With a thermal average over PBEsol's bands (fitted to HSE06's), we obtain for cubic KCs₂Sb (No. 216) (carriers: electrons) an n-type conductivity effective mass of 0.19 mₑ.